Computed values

orthorhombic ScInCdAl (Pmmm) | HSE06 hybrid DFT | lowest zone-center optical phonon frequency (negative if imaginary) 83.90 cm^-1
WTlOBr4 (C2/m), +0.8% biaxial strain in the (100) plane | rVV10 | lowest zone-center optical phonon frequency (negative if imaginary) 26.56 cm^-1
hexagonal Pt2B (P63/mmc), +1.5% biaxial strain in the (0001) plane | DFT (PBEsol) | lowest zone-center optical phonon frequency (negative if imaginary) 23.19 cm^-1
tetragonal CaCdYZn (P4mm) | DFT (PBEsol) | lowest zone-center optical phonon frequency (negative if imaginary) 93.96 cm^-1 | ab-plane electron-phonon resistivity at 300 K 28.03 μΩ-cm | c-axis electron-phonon resistivity at 300 K 50.75 μΩ-cm | λ 0.431 | electronic mean free path at T = 300 K 4.388 nm
orthorhombic Co4Pt (Immm) | PET-OMat-S (machine-learned potential) | lowest zone-center optical phonon frequency (negative if imaginary) 94.35 cm^-1
hexagonal NaAlAsH (P63mc), at 6 GPa | PET-MAD-S 1.6 (machine-learned potential) | lowest zone-center optical phonon frequency (negative if imaginary) 80.31 cm^-1
rhombohedral Ca2Au3Si (R-3m), on the lattice of Ca2Pd3Si | MACE-MPA-0 (machine-learned potential) | lowest zone-center optical phonon frequency (negative if imaginary) 42.62 cm^-1
rhombohedral InAl4PAs4 (R3m), +2% biaxial strain in the (0001) plane | DFT (PBEsol) | lowest zone-center optical phonon frequency (negative if imaginary) 40.53 cm^-1 | Tr(κ_L)/3 at 300 K 19.45 W/mK | basal-plane (⊥ c) lattice thermal conductivity at T = 300 K 24.97 W/mK | Tr(κ_L)/3 at 300 K with zero isotopic mass variance 19.46 W/mK
Y2Fe2CSi2 (C2/m), at 4.5 GPa | PET-OMat-S (machine-learned potential) | lowest zone-center optical phonon frequency (negative if imaginary) 156.4 cm^-1
La2MnCoSi6 (Amm2) | r2SCAN meta-GGA | lowest zone-center optical phonon frequency (negative if imaginary) 101.5 cm^-1
trigonal GaPbIO6 (P312), +0.5% biaxial strain in the (0001) plane | DFT (PBEsol) | lowest zone-center optical phonon frequency (negative if imaginary) 79.70 cm^-1 | average electronic part of the relative permittivity 4.724 | directionally averaged long-wavelength refractive index 2.174
tetragonal BSi2As (I-42d), at 1.5 GPa | r2SCAN meta-GGA | lowest zone-center optical phonon frequency (negative if imaginary) 157.8 cm^-1
ZrTiWSi6 (P2) | DFT (PBEsol) | lowest zone-center optical phonon frequency (negative if imaginary) 115.2 cm^-1 | λ 0.230 | electronic mean free path at T = 300 K 14.81 nm
trigonal CV2 (P-3m1), +2.4% uniaxial strain along [11-20] | r2SCAN meta-GGA | lowest zone-center optical phonon frequency (negative if imaginary) 241.3 cm^-1
monoclinic BiOI (bismuth(III) oxyiodide) (C2/m) | r2SCAN+D3(BJ) | lowest zone-center optical phonon frequency (negative if imaginary) 43.43 cm^-1
orthorhombic Cs2PdSe2 (Immm) | DFT (PBEsol) | lowest zone-center optical phonon frequency (negative if imaginary) 43.17 cm^-1